DFT results

r2SCAN gives Ag5Sn3 (C2/m, no. 12) a ⟨d⟩ from the Sn site to its 12 NNs of 3.136 angstrom.